According to r2SCAN+rVV10, the reaction N-H* + Ru(EtCp)2 → N-Ru(EtCp)* + EtCpH (Ru(EtCp)2 = bis(ethylcyclopentadienyl)ruthenium) at a full inhibitor layer of 2,2,6,6-tetramethyl-3,5-heptanedione (enol) (bound by Hthd + NH2* → C11H19O2* + NH3; 1.7 per nm²), less one molecule per cell, on amorphous Si3N4 surface with 4.3 NH2 nm⁻² and 4.3 NH nm⁻² (cell footprint 1.16 nm²) (remark: not checked against measurements; its edge-sharing tetrahedra may be unusually reactive; one patch of a glass that a learned potential made; the reference layer relaxed to a lower form; the slab has a lower form) has a transition-state energy (relative to the separated reactants) of 1.54 eV, a shift of the transition-state energy by the inhibitor (inhibited less uninhibited surface, each at its best site) of -0.07 eV, a reaction energy (from the separated reactants to the adsorbed products) of 0.86 eV and a reaction energy (from the separated reactants to the separated products) of 2.59 eV. At the PBEsol on rescaled r2SCAN geometries level, one nitrogen atom introduced into the amorphous TaN structure (averaged over structural models, ZPE neglected) (remark: not checked against measurements; the glass itself settled at a site, which makes this unsure; a most stable site has a host atom moved to another place, and a lower one may have been missed; exchange with the host's own atoms wasn't searched, and may be easier; for H in metallic glasses such barriers are mostly above the measured ones; a learned potential made the glass) shows an activation energy of diffusion of 3.24 eV. According to CCSD(T)//ωB97X-D3(BJ), the gas-phase dissociative electron attachment e⁻ + FeBr(CO) → Fe(CO) + Br⁻ (remark: not checked against measurements; a ground state's spin is unsure) has a thermochemical threshold energy at 0 K of 1.11 eV. According to r2SCAN, an O atom (bonded to 1 In, 1 Ga and 2 Zn; 3.22 Å from the defect) at interstitial H (charge +1; as a hydroxyl; nearest metals Zn at 2.4 Å, Zn at 2.5 Å, Zn at 2.6 Å, Ga at 2.6 Å and In at 2.6 Å) in melt-quenched amorphous InGaZnO4 (quench rate 270 K/ps) (remark: such values missed their lab check; a learned potential made the glass) has a quadrupole coupling C_Q of ¹⁷O of 2.81 MHz and a field-gradient asymmetry η of 0.43. At the r2SCAN ΔSCF on HSE06 geometries level, an added Se atom (bonded to 2 Si at 2.22 Å with an angle of 105°; 2.1 Å into the amorphous SiO2 from the interface) at an N dangling bond (backed by two Si) with Se in place of the N (charge 0; 2.1 Å into the amorphous SiO2 from the interface) in a stack of nitrided SiO2 film on the Si(001) substrate (remark: atoms' shifts narrowly missed their lab check; one small model of the interface) shows a difference of the Se 3d binding energy from that of gaseous H2Se (the solid's counted from the valence band maximum of Si, and the gas's from the vacuum level) of -7.96 eV. According to RPBE on rescaled r2SCAN geometries, the W_Cu-O_i pair in copper (Cu) (space group Fm-3m) (supercell of 108 sites, pair distance 4.11 Å, 1 shared host neighbour, O with 6 neighbouring Cu) (remark: not checked against measurements) has a binding energy (positive if they attract) of 0.079 eV. According to B2GP-PLYP-D3(BJ)//ωB97X-D3(BJ), the gas-phase ion-pair formation e⁻ + Pt(cod) → Pt⁻ + cod⁺ + e⁻ (cod: 1,5-cyclooctadiene) (remark: not checked against measurements) has a thermochemical threshold energy at 0 K of 9.29 eV. According to HSE06 on r2SCAN geometries, a Zn atom (bonded to 4 O; 3.63 Å from the defect) at interstitial H (charge -1; as a hydroxyl; nearest metals Zn at 2.2 Å, Zn at 2.4 Å, Zn at 2.4 Å, Zn at 2.4 Å and Zn at 2.4 Å) in amorphous oxide of In and Zn in the atomic ratio 1:3 (remark: such values missed their lab check; a learned potential made the glass; it may ionize in a larger cell; metals trap two of the electrons, and in HSE06 such forms are almost never as stable as charge +1) has a quadrupole coupling C_Q of ⁶⁷Zn of 16.6 MHz. At the r2SCAN on r2SCAN+rVV10 geometries level, intact adsorbed hexafluoroacetylacetone (enol) on bare cubic TaN(100), distorted (coverage 0.65 per nm²) (remark: the thin slab distorts; the surface is metastable, as it has a lower form) shows a work function with the adsorbate of 3.86 eV. At the r2SCAN+rVV10 level, H2 adsorbed on TiN(111), with a full layer of O in the places of the next N, and H on one O in three, carrying the product of Mo(CO)6 → Mo(CO)5* + CO (cell footprint 0.93 nm²) (remark: the precursor's own reaction is doubtful) shows a shortest distance from the molecule's H to the surface's H of 2.20 Å and a net Bader charge of the adsorbed molecule of 0.01 e. At the HSE06-D3(BJ)//r2SCAN+rVV10 level, H2 adsorbed on a full inhibitor layer of (diethylamino)trimethylsilane (bound by SiMe3(NEt2) + H* → SiC3H9* + C4H11N; 2.7 per nm²) on OH-terminated amorphous Al2O3 (7.2 OH nm⁻²) (cell footprint 1.11 nm²) (remark: r2SCAN+rVV10 missed its lab check on layers' densities and losses; one patch of a glass that a learned potential made; the slab has a lower form) shows a molecular adsorption energy (negative if bound) of -0.07 eV. According to PBEsol, Ga2O3 (space group C2/m) (β-gallia-type structure, axes b < c < a, β = 104°, in tension along [100], other stresses relaxed) has a true tensile stress (at 1% tensile strain) of 1.37 GPa, a true tensile stress (at 2.5% tensile strain) of 3.50 GPa, a true tensile stress (at 5% tensile strain) of 6.79 GPa, a true tensile stress (at 7.5% tensile strain) of 9.64 GPa, a true tensile stress (at 8.8% tensile strain) of 10.6 GPa and a true tensile stress (at 10% tensile strain) of 11.3 GPa. According to binary-encounter-Bethe (BEB) theory on Hartree-Fock orbitals with an ωB97M-V threshold, gaseous Ca(O2CH) (name: (formato)calcium) (remark: not checked against measurements) has a peak total electron-impact ionization cross section of 8.29 Å² and an electron energy at the peak of the ionization cross section of 62 eV. At the r2SCAN on r2SCAN+rVV10 geometries level, a surface Ni atom (bonded to 4 Si, and to Si of the adsorbate; level with the adsorbate-free surface's top heavy atom) beside reacted Si2H6 (split into H4Si2 (on Ni) and 2 × H (on Si)) on bare (010) surface of NiSi (space group Pnma, b < a and b < c) (adsorbate coverage of 0.89 per nm²) (remark: the thin slab distorts; the surface is metastable, as it has a lower form; other products may be lower) shows a Bader charge of Ni (ground state) of -0.43 e and a Bader charge of Ni (with the core hole, counting its charge) of -0.07 e. According to r2SCAN, an isolated 1.21 nm thick (110) slab of nickel monoaluminide (NiAl) (space group Pm-3m) (6 atomic layers thick, top surface covered by an ordered fluorine overlayer at 8.6 atoms nm⁻², T = 300 K, current ∥ [001]) (remark: not checked against measurements) has a ballistic conductance per width (Fermi level shifted by -0.2 eV) of 11.8 G₀/nm, a ballistic conductance per width (Fermi level shifted by -0.1 eV) of 12.9 G₀/nm, a ballistic conductance per width (Fermi level shifted by +0.1 eV) of 14.3 G₀/nm and a ballistic conductance per width (Fermi level shifted by +0.2 eV) of 14.5 G₀/nm. According to r2SCAN, tetragonal (P42/nmc) HfO2 with Lu on 3.12% of the cation sites and Nb on 3.12% of the cation sites (stress-free, one quasi-random Hf30LuNbO64 cell) (remark: the same calculation in r2SCAN+rVV10 missed its lab check; the atoms moved further after the cell was relaxed, which leaves some stress) has a mean static permittivity (at fixed strain) of 68.6, a lowest principal static permittivity (at fixed strain) of 17.7, a middle principal static permittivity (at fixed strain) of 82.4 and a highest principal static permittivity (at fixed strain) of 105.6. According to optB88-vdW//rev-vdW-DF2, the elementary step CH2NH2* + * → CH2* + NH2* on Ru(10-15) (remark: the same calculation in rev-vdW-DF2 missed its lab check) has an activation barrier from the adsorbed reactant of 1.08 eV. According to r2SCAN, Sb substitution for Si at the (011) TB of C54 TiSi2 (most stable site, one solute atom per 1.13 nm², with a the shortest axis and c the longest) has a shortest Sb-Ti distance from the solute of 2.65 Å, a shortest Sb-Si distance from the solute of 2.69 Å, a Bader charge of the Sb solute of -0.63 e and a Voronoi volume of the Sb solute of 16.0 Å³. According to DLPNO-CCSD(T)/CBS//B3LYP-D4 plus ωB97M-V/SMD solvation with no outer waters, [Pt(NH3)(H2O)3]²⁺ + NH3 ⇌ [Pt(NH3)2(H2O)2]²⁺ + H2O in water (remark: the same calculation in ωB97M-V/SMD missed its lab check; the method's mean absolute error on like measurements is 9.5 log units) has a log10 of the binding constant at 25 °C of 16.4. At the r2SCAN+rVV10//rev-vdW-DF2 level, the reaction Ir(CH2CHCH)* → Ir* + CH2CHCH* on Si-terminated IrSi(011) (axes b < a < c) (remark: this method puts whole depositions too far uphill) shows a reaction energy (each species adsorbed separately) of 0.42 eV. According to r2SCAN+rVV10, the rutile polymorph of TiO2 ((001) film biaxially strained by -3%, space group P42/mnm, indexed on the ideal rutile cell with a ≤ b) (remark: not checked against measurements) has a lattice constant a of 4.446 Å, a lattice constant b of 4.446 Å, a lattice constant c of 3.016 Å and a volume per formula unit of 29.81 Å³. At the ωB97M-V//ωB97X-D3(BJ) level, gaseous GeF2I2 (name: difluorodiiodogermane) shows a I 5p share of the orbital emptied by vertical ionization of 99 % and a root-mean-square radius of the orbital emptied by vertical ionization of 2.5 Å. At the B3LYP-D4/C-PCM level, the reaction in which OH⁻ cleaves the P–F bond of [PH(O)2-F]⁻ dissolved in water (extra explicit H2O: 3, etchant: 1 mol/L, pathway: direct, no adduct) (remark: this method missed its lab check; continuum solvation is poor at so high a charge) shows a Gibbs energy rise at 25 °C (between the two points that set ωB97M-V's barrier) of 84.0 kJ/mol. According to HSE06-D3(BJ)//r2SCAN+rVV10, the reaction Hf* + 4 F* + 3 C2H6(g) → Hf vacancy + HfF(C2H5)3(g) + 3 HF(g) at a top Hf atom (originally bonded to 6 F) on a-HfF4 (simulation cell with a 1.39 nm² cross-section parallel to the surface) (remark: r2SCAN+rVV10 missed its lab check on which materials etch; one site of one small amorphous model) has an overall reaction energy per atom removed of 9.86 eV.